β-Y2Si2O7 was studied in vdW-DF-C09, where its calculated widest gap near the Fermi level equals 4.828 eV and its calculated gap between filled and empty levels equals 4.828 eV.

A neutral zirconium-on-yttrium antisite (ZrY) in Y2ZrO5 (C2/c, monoclinic) (32-atom cell) was studied in HSE06, where its calculated widest gap near the Fermi level equals 5.517 eV and its calculated gap between filled and empty levels equals 0.000 eV.

Within SCAN+rVV10, Si substituting for In (site 3 of 3) in In3GaSe4 (P-1) (1 in 12) is found to have a calculated widest gap near the Fermi level of 0.311 eV and a calculated gap between filled and empty levels of 0.000 eV.

Within HISS, sulfur replacing oxygen (S(O)) (4-fold site) in MgCuVO4 (Cmcm, orthorhombic) (1 in 16) is found to have a calculated widest gap near the Fermi level of 2.731 eV and a calculated gap between filled and empty levels of 2.731 eV.

Within HSE06+D3, selenium replacing sulfur (SeS) (site 2 of 3) in P2S5 (C2/c, monoclinic) (1 in 40) is found to have a calculated widest gap near the Fermi level of 2.653 eV and a calculated gap between filled and empty levels of 2.653 eV.

Within GW (G0W0@r2SCAN), RbSb (P212121) is found to have a calculated widest gap near the Fermi level of 1.399 eV and a calculated gap between filled and empty levels of 1.399 eV. In experiments on it, the band gap is 0.88 eV.

Within r2SCAN+SOC, gallium replacing boron (GaB) (site 3 of 3) in AlB6N7 (C2, monoclinic) (1 in 24) is found to have a calculated widest gap near the Fermi level of 4.376 eV and a calculated gap between filled and empty levels of 4.376 eV.

Thallium replacing indium (TlIn) in In2ZrF6 (P-3m1, trigonal) (25% Tl) was studied in r2SCAN+rVV10, where its calculated widest gap near the Fermi level equals 3.613 eV and its calculated gap between filled and empty levels equals 3.613 eV.

Nickel replacing zinc (NiZn) (next to 4 Ir and 4 Zn) in TaIrZn2 (F-43m, cubic) (1 in 16) was studied in HSEsol (remark: doubtful: a hybrid seldom loses a moment, so this one has probably kept a false state from its start), where its calculated widest gap near the Fermi level equals 0.323 eV, its calculated gap between filled and empty levels equals 0.000 eV, its net spin moment of the cell equals 0.000 μB and its largest spin moment on one atom equals 0.000 μB.

Within HSE06, In2Al4As3Sb3 (P3m1, trigonal) is found to have a calculated widest gap near the Fermi level of 0.437 eV and a calculated gap between filled and empty levels of 0.437 eV.

Within HSE12, a neutral rubidium vacancy defect (VRb) (site 3 of 3) in FrRb3Se2 (P-4m2, tetragonal) (24-atom cell) is found to have a calculated widest gap near the Fermi level of 2.232 eV, a calculated gap between filled and empty levels of 0.058 eV, a net spin moment of the cell of 1 μB and a largest spin moment on one atom of 0.210 μB.

H substituting for O in ZrSiO4 (I41/amd) (1 in 24) was studied in HSE06, where its calculated widest gap near the Fermi level equals 4.878 eV, its calculated gap between filled and empty levels equals 1.169 eV, its net spin moment of the cell equals 1 μB and its largest spin moment on one atom equals 0.230 μB. When undoped ZrSiO4 (body-centred tetragonal, I41/amd) is measured, the band gap is 6.5 eV (approximate experimental value).